First-principles data

Task: estimate the r²SCAN result for an In atom (bonded to 5 O; 3.98 Å from the defect) at an O vacancy holding two H (charge +2; as one H on metal and a hydroxyl; the missing O was bonded to 1 In and 2 Ga; nearest metals Ga at 1.7 Å, In at 2.2 Å, Ga at 2.5 Å, Zn at 3.0 Å and Ga at 3.5 Å) in amorphous InGaZnO4 of low density (5.53 g/cm³) (remark: such values missed their lab check, which had only other elements; a learned potential made the glass; the sign means little, as η is near 1).
Answer: quadrupole coupling C_Q of ¹¹⁵In -203 MHz and field-gradient asymmetry η 0.98